Simulation summary

LAK on r2SCAN geometries run on amorphous oxide with a metal composition of In:Ga:Zn = 1:2:1, Zn atom (neighbours O at 1.94, 1.94 and 1.96 Å; H at 1.74 Å; nearest metal Zn at 3.14 Å; 1.74 Å from the defect) at an O vacancy holding one H (charge +1; as H on metal; the missing O was bonded to 1 In, 2 Ga and 1 Zn; nearest metals Zn at 1.9 Å, In at 2.0 Å, Ga at 2.4 Å, Ga at 2.9 Å and Ga at 3.2 Å) (remark: such values missed their lab check; a learned potential made the glass; includes a lasting rearrangement of the glass) finished: ⁶⁷Zn NMR quadrupolar coupling parameter C_Q = 17.7 MHz, quadrupole asymmetry parameter η = 0.47
HSE06 on r2SCAN geometries run on amorphous In-Ga-Zn oxide (In:Ga:Zn = 2:1:1), Ga atom (bonded to 4 O; 3.75 Å from the defect) at an O vacancy holding two H (charge 0; as two H on metals; the missing O was bonded to 4 In; nearest metals In at 1.9 Å, In at 2.4 Å, In at 2.6 Å, In at 3.5 Å and In at 3.6 Å) (remark: such values missed their lab check; a learned potential made the glass; includes a lasting rearrangement of the glass) finished: C_Q(⁷¹Ga) = 22.3 MHz
HSE06-D3(BJ)//r2SCAN+rVV10 run on Si(100)-(2×1), with one F on each dimer atom, etch step F2(g) → F (on a further Si and a further Si) + F (on the site's own Si), with the surface's Si-Si parted (the first reaction of F2 near the Si-Si back bond of (*Ge)(*Si)SiF2; once the site has reacted with 1 F2; Ge in place of one of the site's Si neighbours), 1.18 nm² cell (remark: its k-points omit Γ, so the gap may be too wide) finished: calculated E_gap (thin slab, incl. surface states, before reaction) = 1.91 eV, slab valence band maximum (VBM) including surface states, relative to vacuum, before reaction = -7.09 eV, energy of the lowest unoccupied state of the initial slab, referenced to vacuum = -5.18 eV, calculated HOMO–LUMO gap of the thin slab with the reaction products adsorbed, including surface states = 1.40 eV
RPBE on rescaled PBEsol geometries run on Al (aluminium) in Fm-3m, (354) face, unreconstructed (111) vicinal (remark: not checked against measurements) finished: surface energy per unit area = 0.8 J/m^2; vs observed: Al (Fm-3m): mean surface energy = 0.98 J/m² (crystal-vapor)
RPBE//rev-vdW-DF2 run on reaction AlI* → Al* + I* on the Al/Co-terminated CoAl(110) surface (remark: this method puts whole depositions too far uphill) finished: ΔE_r (each adsorbed species calculated separately) = 0.27 eV
transition-state theory on r2SCAN+rVV10 run on Mo (110), bare, reaction MoO2Br2 → MoO2Br* + Br* at a full inhibitor layer of acetic acid (bound by AcOH → C2H3O* + O* + ½ H2; 3.9 per nm²), 1.54 nm² supercell, gas pressure 10 Pa (remark: not checked against measurements; an unconfirmed saddle; the product can fall back, so it assumes a further step that takes 1 s; with estimated vibrations) finished: log10 of the site-normalized net reaction rate in s⁻¹ at 250 °C, with competing channels neglected = 0.9, log10 of the site-normalized net reaction rate in s⁻¹ at 400 °C, with competing channels neglected = 0.7, log10 of the site-normalized net reaction rate in s⁻¹ at 550 °C, with competing channels neglected = -1.0
rev-vdW-DF2 run on CH₃CH₂CHC* on Al/Ir-terminated IrAl(110) finished: q_Bader(ads) = -0.67 e, adsorbate-induced work function change, one adsorbate per 1.02 nm² = -0.53 eV, maximum harmonic vibrational wavenumber of the adsorbate = 3012 1/cm
rev-vdW-DF2//r2SCAN+rVV10 run on pristine bixbyite-type In₂O₃(111) after adsorption of 10.1 H/nm², reaction H(g) → H(surface), 1.78 nm² supercell (remark: not checked against measurements; a rebuilt layer, which a real surface needn't reach; electrons probably enter the slab's conduction band, so it's sensitive to the cell and method) finished: coverage-averaged reaction energy, 0 → this coverage = -2.74 eV
r2SCAN+rVV10 run on parallel bilayer of WSi2N4 on MoSi2N4 sliding from AbBcBbA BcCaCcB to AbBcBbA CaAbAaC stacking, bottom-up stacking notation, uppercase anions, strained into a commensurate 1×1 cell (remark: not checked against measurements) finished: cell parameter a = 2.893 Å, biaxial lattice strain on MoSi₂N₄ = 0.07 %, biaxial lattice strain on WSi₂N₄ = -0.07 %, Δ(V_vac,top − V_vac,bottom) = -264.1 mV, magnitude of ΔP_2D/2 on switching (out-of-plane dipole per unit area) = 1.169 pC/m, interlayer binding energy (in AbBcBbA CaAbAaC stacking) = 26.87 meV/Å²
rev-vdW-DF2 on r2SCAN+rVV10 geometries run on one Cu atom on substrate-free graphene with a V_6 hole (one C6 ring removed) and one H attached to each of its 6 rim atoms (remark: the same calculation in r2SCAN+rVV10 missed its lab check) finished: E_sheet + E_free atom − E_sheet+atom at the most stable site = 0.69 eV, ΔE at the most stable site, relative to an adatom on the defect-free sheet = -0.31 eV
r2SCAN+rVV10//rev-vdW-DF2 run on reaction CCHCHCHC* + O* → CCHCHCC* + OH* on the Ir(211) surface (remark: not checked against measurements) finished: ΔE_r (each adsorbed species calculated separately) = 0.12 eV
DD-RSH-CAM run on hexagonal cadmium(II) selenide, Si atom occupying a Se lattice site finished: nearest-neighbour Si–Cd distance, charge state -1 = 2.52 Å, Si displacement from the ideal lattice site, charge state -1 = 0.07 Å
r2SCAN meta-GGA run on Hf₀.₅Zr₀.₅O₂ in space group Pca2₁ (No. 29), film orientation (001), biaxial strain +3%, one Hf₁₆Zr₁₆O₆₄ SQS, switching path: uniform, via Pbcm, oxygen through the cation planes (remark: not checked against measurements) finished: ferroelectric switching barrier = 183.4 meV per formula unit, ½ΔP on switching, c-axis component = 76.2 μC cm⁻²
RPBE//r2SCAN+rVV10 run on AlN(10-10), with one NH2 on each top Al and one H on each top N, after replacing 6.5 NH2 per nm² by Cl, 0.93 nm² supercell finished: vacuum-level shift ΔE_vac from the unmodified surface, with the slab-interior potential as reference = 2.37 eV
r2SCAN+rVV10 run on bare W(110), reaction HfCl4 → HfCl3* + Cl* at a full inhibitor layer of 1,2-ethanedithiol (bound by ethanedithiol → C2H4* + 2 S* + H2; 2.0 per nm²), less one molecule per cell,, 1.48 nm² cell (remark: not checked against measurements; the inhibitors move aside, over an unknown barrier) finished: reaction energy before product desorption, relative to the separated reactants = -2.07 eV
ωB97X-D3(BJ) run on gaseous BrO2, name: bromine dioxide finished: harmonic vibrational wavenumber (mode 1 of 3, in increasing order) = 353 1/cm, harmonic vibrational wavenumber (mode 2 of 3, in increasing order) = 916 1/cm, harmonic vibrational wavenumber (mode 3 of 3, in increasing order) = 962 1/cm
one-shot HSE06 on r2SCAN+rVV10 orbitals and geometries run on isolated slab with 5 metal-atom layers built from bulk non-polar Pbcn HfO₂ in the (111) orientation, indexed with a = 4.9 Å, b = 5.7 Å, c = 5.2 Å, coverage of 4 H₂O per 48 Å² on each surface (remark: not checked against measurements; some molecules are loosely bound and turn easily; sensitive to the arrangement of H; the k-mesh can miss a band edge) finished: IP (surface with the higher vacuum level) = 8.03 eV, ionization energy of the surface with the lower vacuum level = 7.60 eV, E_EA on the high-vacuum-level side of the film = 1.42 eV, electron affinity relative to the lower of the film's two vacuum levels = 1.00 eV, calculated E_g (counting any surface states) = 6.6 eV
harmonic transition-state theory on r2SCAN+rVV10//rev-vdW-DF2 run on reaction CO* → C* + O* on Ru/Si-terminated CsCl-type RuSi(110) (remark: the same calculation in rev-vdW-DF2 missed its lab check on barriers; a much lower path may exist) finished: log10 of the forward rate constant in s⁻¹ at 200 °C = -17.9, log10 of the forward rate constant in s⁻¹ at 300 °C = -12.6, log10 of the forward rate constant in s⁻¹ at 400 °C = -9.0, log10 of the site-normalized backward rate constant in s⁻¹ at unit coverages, 300 °C = -4.6, log10 of the reactive sticking coefficient at 300 °C = -12.5
ωB97X-D3(BJ) run on gaseous Mo(C6H6)⁻, doublet, anion of: (benzene)molybdenum finished: Hirshfeld atomic charge of Mo = -0.19 e, Hirshfeld charge on the benzene ligand = -0.80 e, spin population (Hirshfeld) of the molybdenum atom = 0.90, Hirshfeld spin population on the benzene ligand = 0.10
r2SCAN + transition-state theory run on H interstitial in amorphous In-Zn-O (In:Zn = 1:5), sample mean (remark: a learned potential made the glass; the activation energy is too high, to judge by measurements) finished: log₁₀ D_q (cm² s⁻¹), q = +1, at 100 °C = -16.2, log₁₀ D_q (cm² s⁻¹), q = +1, at 200 °C = -13.1, log₁₀ D_q (cm² s⁻¹), q = +1, at 300 °C = -11.1, log₁₀ D_q (cm² s⁻¹), q = +1, at 400 °C = -9.7
scalar-relativistic LDA run on Ge–Bi pair (neutral atoms, isolated), lowest state found, head-on (180° c.m. scattering), c.m. energies (remark: not checked against measurements) finished: internuclear separation at closest approach for E = 300 eV = 0.937 Å, internuclear separation at closest approach for E = 1000 eV = 0.696 Å, internuclear separation at closest approach for E = 3000 eV = 0.509 Å
rev-vdW-DF2 run on substitutional Cu at a lattice site 3.9 Å below the stepped Ru(10-15) surface finished: height of the copper atom over the uppermost atoms of the pristine surface = -3.88 Å, Cu off-centering distance = 0.01 Å, Cu–Ru nearest-neighbour distance = 2.65 Å, Bader charge on Cu = 0.07 e, max. host atom displacement = 0.03 Å
HSE06 on r2SCAN+rVV10 geometries run on 4-monolayer MoS₂ film in the AbA/BcB/CaC/AbA configuration, sites labeled bottom to top, uppercase for anions and lowercase for cations (remark: not checked against measurements) finished: calculated E_g = 1.5 eV
LDA on PBEsol geometries run on Al₂Sc with an amorphous structure, formed by rapid cooling of the melt (remark: a learned potential made the glass) finished: density of states at the Fermi level = 0.67 states/(eV atom), energy above the Fd-3m crystal = 0.206 eV/atom
ωB97M-V/C-PCM//B3LYP-D4 run on Ge-H bond scission by HF in GeH₂(GeH₃)-H (a Ge model cluster) in water, with 3 extra water molecules treated explicitly, 1 mol L⁻¹ etchant, direct pathway involving no adduct (remark: this method missed its lab check; ωB97M-V's barriers for Ge and SiGe are far above those from measured etch rates) finished: maximum Gibbs energy rise from the reactants or any minimum to a later transition state at 25 °C = 154.5 kJ/mol, log10 k (Eyring, per bond, k in s⁻¹, 25 °C, 1 M etchant) = -14.3
harmonic transition-state theory on optB88-vdW//rev-vdW-DF2 run on scission of SiCl₂I* into SiCl₂* and I* on the (100) face of the δ phase of Ni₂Si terminated by Ni (axes b < a < c) (remark: the same calculation in rev-vdW-DF2 missed its lab check on barriers; a bond is so stretched that an adsorbate may be little more than its pieces) finished: log10 of the forward rate constant in s⁻¹ at 200 °C = 9.8, log10 of the forward rate constant in s⁻¹ at 300 °C = 10.4, log10 of the forward rate constant in s⁻¹ at 400 °C = 10.8
r2SCAN+rVV10 run on α-cristobalite SiO₂(101) with 4.9 Q3 silanols (single Si-OH) per nm², reaction O-Ru(EtCp)* + H2O → O-Ru(OH)* + EtCpH (co-reactant's ligand exchange; following O-H* + Ru(EtCp)(dmpd) → O-Ru(EtCp)* + Hdmpd; the grafted Ru is bonded to one O and one OH of the surface; dmpd = 2,4-dimethylpentadienyl), 1.63 nm² supercell (remark: this method missed its lab check on barriers; a lower path may exist; a spin crossing wasn't calculated) finished: activation energy from the adsorbed state = 1.07 eV, transition state energy with respect to the isolated reactants = 0.12 eV, E_a,rev (from an intermediate) = 0.33 eV, effective energy barrier including the desorption step (largest climb from any state to any later state) = 3.82 eV
one-shot HSE06 on r2SCAN+rVV10 orbitals and geometries run on polar o-phase (Pca21) ZrO₂ (111) film with 8 layers of metal ions and vacuum on both sides, c-axis polarization, per 46 Å² cell: 1 extra F⁻ on the positive side, 1 F in place of O on the negative side (remark: not checked against measurements; the k-mesh can miss a band edge) finished: E_ea relative to the bulk conduction-band edge (positively polarised face) = 2.55 eV, electron affinity E_vac − E_C (bulk E_C, surface with negative bound polarization charge) = 2.26 eV
B2GP-PLYP-D3(BJ)//ωB97X-D3(BJ) run on reaction AgCl(N₂)(g) → AgCl(g) + N₂(g) (remark: not checked against measurements) finished: BDE at 0 K = 0.57 eV
ωB97X-D3(BJ) run on gas-phase protolysis Mo(N(CH3)2)4 + CH3OH → Mo(N(CH3)2)3(CH3O) + HN(CH3)2 finished: R_Mo–N (reacting bond in reactant 1) = 1.93 Å, MBO of the reacting Mo–N bond in reactant 1 = 0.96, net charge on the Mo atom in reactant 1 by Hirshfeld partitioning = 0.64 e, length of the reacting H–O bond in the second reactant = 0.96 Å, Mayer bond order of the second reactant's reacting hydrogen–oxygen bond = 0.98
B3LYP-D4/C-PCM run on aqueous Si(OH)3-CH=CH2, starting structure, before any attack on the bond at the dash finished: distance between the central Si and the leaving C = 1.842 Å
transition-state theory on optB88-vdW//r2SCAN+rVV10 run on Cu (111), bare, isopropoxodimethylaluminium adsorbed, 0.88 nm² supercell, gas pressure 10 Pa (remark: not checked against measurements) finished: lg θ_eq for molecular adsorption at 250 °C, with no reactions considered = -2.1